First-principles data

compound; space group; case; theory; remark; result
SiC; F-43m; interstitial O at the Si core of the Lomer edge dislocation, Burgers vector 1/2⟨110⟩, line along ⟨110⟩, glide plane (001), core structure: 5/7 ring, one defect per 12.3 Å of line; DFT (r2SCAN); "this method missed its lab check in Si; the crystal between the cell's cores is strongly sheared"; binding energy to the dislocation (positive if they attract, charge 0) 4.59 eV
InP; F-43m; O on P's site at the In core of the Lomer edge dislocation, Burgers vector 1/2⟨110⟩, line along ⟨110⟩, glide plane (001), core structure: 5/7 ring, one defect per 16.7 Å of line; HSE06 on r2SCAN geometries; "the same calculation in r2SCAN missed its lab check in Si; includes the potential of a charged line, which depends on the cell; the crystal between the cell's cores is strongly sheared"; "binding energy to the dislocation (positive if they attract, Fermi level 0.59 eV above the valence band) 1.70 eV; binding energy to the dislocation (positive if they attract, Fermi level 0.91 eV above the valence band) 1.70 eV"
GaAs (gallium(III) arsenide); F-43m, No. 216; interstitial beryllium at the 30° Shockley partial with an gallium core, Burgers vector 1/6⟨112⟩, line along ⟨110⟩, glide plane (111), core structure: glide set, with its core atoms paired along the line, one defect per 16.0 Å of line; HSE06 on r2SCAN geometries; "the same calculation in r2SCAN missed its lab check in Si; the core shifts or is rebuilt, so it depends on the defects' spacing; includes the potential of a charged line, which depends on the cell"; binding energy to the dislocation (positive if they attract, charge +2) 1.43 eV
Ta (tantalum metal); Im-3m, No. 229; substitutional Ga (Ta site) at the 1/2⟨111⟩ dislocation of screw character, b = 1/2⟨111⟩, ξ ∥ ⟨111⟩, defect repeated periodically every 8.5 Å along the line; RPBE on PBEsol geometries; the same calculation in r2SCAN missed its lab check; binding energy to the dislocation (positive if they attract) 0.33 eV
AlN (aluminum nitride); P63mc, No. 186; Al-site Co at an a-type TED, Burgers vector 1/3⟨11-20⟩, line along [0001], glide plane (1-100), core structure: 4 ring, one defect per 10.0 Å of line; HSE06 on r2SCAN geometries; "the same calculation in r2SCAN missed its lab check in Si; the clean core has a lower form, which was corrected for"; "binding energy to the dislocation (positive if they attract, Fermi level 0.5 eV above the valence band) 1.40 eV; binding energy to the dislocation (positive if they attract, Fermi level 3.72 eV above the valence band) 1.27 eV"
GaN (gallium(III) nitride); P63mc, No. 186; V_N at the a-type TED, Burgers vector 1/3⟨11-20⟩, line along [0001], glide plane (1-100), core structure: 8 ring, one defect per 10.4 Å of line; HSE06 on r2SCAN geometries; "the same calculation in r2SCAN missed its lab check in Si; the core shifts or is rebuilt, so it depends on the defects' spacing; may include the metastable core's own relaxation"; binding energy to the dislocation (positive if they attract, charge +1) 3.08 eV
GaP (gallium(III) phosphide); F-43m, No. 216; Ga-core undissociated 60° dislocation with Si on the P site,, Burgers vector 1/2⟨110⟩, line along ⟨110⟩, glide plane (111), core structure: glide set, with a 5/7 ring and a single period, one defect per 15.4 Å of line; HSE06 on r2SCAN geometries; "the same calculation in r2SCAN missed its lab check in Si; includes the potential of a charged line, which depends on the cell"; "binding energy to the dislocation (positive if they attract, Fermi level 0.28 eV above the valence band) 0.84 eV; binding energy to the dislocation (positive if they attract, Fermi level 1.51 eV above the valence band) 0.78 eV"
Si (silicon); Fd-3m, No. 227; Ru interstitial at the interstitial-type Frank partial dislocation, Burgers vector 1/3⟨111⟩, line along ⟨110⟩, fault plane (111), core structure: 5/7 ring, with every atom fourfold, one defect per 15.4 Å of line; DFT (r2SCAN); this method missed its lab check; binding energy to the dislocation (positive if they attract, charge 0) 1.19 eV
Ge (germanium); Fd-3m, No. 227; Pb_Ge at the 90° Shockley partial, Burgers vector 1/6⟨112⟩, line along ⟨110⟩, glide plane (111), core structure: glide set, with the double-period reconstruction, one defect per 16.1 Å of line; HSE06 on r2SCAN geometries; "the same calculation in r2SCAN missed its lab check in Si; an electronic state is unsure"; "binding energy to the dislocation (positive if they attract, Fermi level 0.04 eV above the valence band) 0.49 eV; binding energy to the dislocation (positive if they attract, Fermi level 0.61 eV above the valence band) 0.49 eV"
ZnSe (zinc(II) selenide); F-43m, No. 216; vacant Zn site at the Se-core 30° Shockley partial dislocation, Burgers vector 1/6⟨112⟩, line direction ⟨110⟩, glide plane (111), lowest-energy core found, one defect per 16.0 Å of line; HSE06 on r2SCAN geometries; "the same calculation in r2SCAN missed its lab check in Si; the core shifts or is rebuilt, so it depends on the defects' spacing"; "binding energy to the dislocation (positive if they attract, Fermi level at mid-gap, charge 0 at the core and -2 in the bulk) 0.84 eV; binding energy to the dislocation (positive if they attract, charge 0) 2.37 eV; binding energy to the dislocation (positive if they attract, charge -2) -0.43 eV"
Pt (platinum); Fm-3m, No. 225; H interstitial at the 60° 1/2⟨110⟩ dislocation, dislocation with b = 1/2⟨110⟩ lying along ⟨110⟩ in the (111) slip plane, defect–image distance 8.3 Å along the line; RPBE on PBEsol geometries; the same calculation in r2SCAN missed its lab check in other metals; binding energy to the dislocation (positive if they attract) 0.51 eV
Co (cobalt); P63/mmc, No. 194; substitutional Zr solute on the Co site at the core of a basal-slip ⟨a⟩ edge dislocation, slip vector 1/3⟨11-20⟩, slip plane (0001), line sense along ⟨1-100⟩, linear defect density 1 per 8.7 Å; r2SCAN on RPBE geometries; "this method missed its lab check in other metals; this method wrongly puts fcc cobalt below hcp"; binding energy to the dislocation (positive if they attract) 0.71 eV
W (tungsten); Im-3m, No. 229; interstitial helium atom at a ⟨100⟩-type edge dislocation, Burgers vector b = ⟨100⟩, ξ = ⟨011⟩, glide on (011), linear defect density of 1 per 8.9 Å; r2SCAN on PBEsol geometries; this method missed its lab check; binding energy to the dislocation (positive if they attract) 3.99 eV
AlP (aluminium phosphide); F-43m, No. 216; Si substituting for P at the Al core of a 30° Shockley partial, Burgers vector 1/6⟨112⟩, line along ⟨110⟩, glide plane (111), core structure: glide set, with its core atoms paired along the line, one defect per 15.5 Å of line; DFT (r2SCAN); this method missed its lab check in Si; binding energy to the dislocation (positive if they attract, charge 0) 1.05 eV